DFT results

When thermal ALD of Rh on Rh(211) from Rh(cod)Cp, then H2 (doses: 10 Pa for 2 s then 100 Pa for 10 s, with 5 s purges, cod: 1,5-cyclooctadiene) is calculated with a mean-field microkinetic model on optB88-vdW//rev-vdW-DF2 (worse than guessing on published processes) (remark: this model missed its lab check; every site acts as a step edge in the model; the precursor already loosens a ligand as it lands; the model has no sink for the precursor's carbon, so any that stays limits growth; self-limited growth), the net growth per cycle (GPC) of Rh at 400 °C is 1.4 atoms/nm².